Calculations on tetragonal Zr4CuAl (I422, tetragonal) with r2SCAN yield an ε″ (interband, 3 eV) of 13 and an ε″ (interband, 5 eV) of 7.6. With r2SCAN, we obtain for tetragonal BaCoZnGa2 (P4/mmm, tetragonal) an ε″ (interband, 0.5 eV) of 12, an ε″ (interband, 0.75 eV) of 9.8, an ε″ (interband, 1 eV) of 9.6, an ε″ (interband, 1.25 eV) of 14, an ε″ (interband, 1.5 eV) of 17 and an ε″ (interband, 2 eV) of 25. Calculations on rhombohedral BaRhZn2 (R3m, rhombohedral) with r2SCAN yield an ε″ (interband, 3 eV) of 6.4 and an ε″ (interband, 5 eV) of 3.3. With r2SCAN, we obtain for rhombohedral Cr2AlC (R-3m, rhombohedral) an ε″ (interband, 0.5 eV) of 61, an ε″ (interband, 0.75 eV) of 52, an ε″ (interband, 1 eV) of 29, an ε″ (interband, 1.25 eV) of 29, an ε″ (interband, 1.5 eV) of 24 and an ε″ (interband, 2 eV) of 22. Calculations on orthorhombic CaY4Sb5 (Immm, orthorhombic) with r2SCAN+rVV10 yield an ε″ (interband, 3 eV) of 9.9 and an ε″ (interband, 5 eV) of 9.0. With r2SCAN, we obtain for tetragonal Y2Ir4ZnGa3 (P-4m2, tetragonal) an ε″ (interband, 3 eV) of 15 and an ε″ (interband, 5 eV) of 6.4. Calculations on rhombohedral CePaN2 (R-3m, rhombohedral) with r2SCAN yield an ε″ (interband, 3 eV) of 5.1 and an ε″ (interband, 5 eV) of 6.6. With r2SCAN, we obtain for orthorhombic SrMg2In (Cmcm, orthorhombic) an ε″ (interband, 0.5 eV) of 56, an ε″ (interband, 0.75 eV) of 50, an ε″ (interband, 1 eV) of 29, an ε″ (interband, 1.25 eV) of 21, an ε″ (interband, 1.5 eV) of 20 and an ε″ (interband, 2 eV) of 16. With r2SCAN, we obtain for TiSnS2 (P63/mmc) an ε″ (interband, 0.5 eV) of 12, an ε″ (interband, 0.75 eV) of 16, an ε″ (interband, 1 eV) of 17, an ε″ (interband, 1.25 eV) of 10, an ε″ (interband, 1.5 eV) of 14 and an ε″ (interband, 2 eV) of 14. With r2SCAN, we obtain for cubic TiCo2Zn (Fm-3m, cubic) an ε″ (interband, 0.5 eV) of 47, an ε″ (interband, 0.75 eV) of 28, an ε″ (interband, 1 eV) of 28, an ε″ (interband, 1.25 eV) of 25, an ε″ (interband, 1.5 eV) of 26 and an ε″ (interband, 2 eV) of 21. Calculations on tetragonal TaPd (P4/nmm, tetragonal) with r2SCAN yield an ε″ (interband, 0.5 eV) of 15, an ε″ (interband, 0.75 eV) of 16, an ε″ (interband, 1 eV) of 24, an ε″ (interband, 1.25 eV) of 27, an ε″ (interband, 1.5 eV) of 32 and an ε″ (interband, 2 eV) of 22. Calculations on tetragonal Sr2PtCu3Ga4 (P-4m2, tetragonal) with r2SCAN yield an ε″ (interband, 0.5 eV) of 81, an ε″ (interband, 0.75 eV) of 57, an ε″ (interband, 1 eV) of 37, an ε″ (interband, 1.25 eV) of 27, an ε″ (interband, 1.5 eV) of 21 and an ε″ (interband, 2 eV) of 12.